Computed values

Ir(111), with a quarter layer of O in fcc hollows (2×2), surface Ir atom (bonded to 9 Ir, and to Si of the adsorbate; 1.2 Å below the adsorbate-free surface's top heavy atom) beside reacted SiH2 (split into SiH (on Ir and O) and H (on Ir)), coverage 0.98 per nm² by PBEsol ΔSCF on r2SCAN+rVV10 geometries (remark: its lab check passed, but had no case like this; other products may be lower) -> Fermi-referenced Ir 4f7/2 XPS binding energy calibrated to a single measured peak 60.49 eV, Ir 4f7/2 chemical shift referenced to the substrate's own Ir 4f7/2 line -0.32 eV